According to ωB97X-D3(BJ), the gas-phase abstraction Sn(CH3)4 + O → Sn(CH2)(CH3)3 + OH has a Hirshfeld charge on the Sn in the first product of 0.51 e, a O-H distance (new bond in the second product) of 0.98 Å, a O-H Mayer bond order (new bond in the second product) of 0.99 and a Hirshfeld charge on the O in the second product of -0.17 e.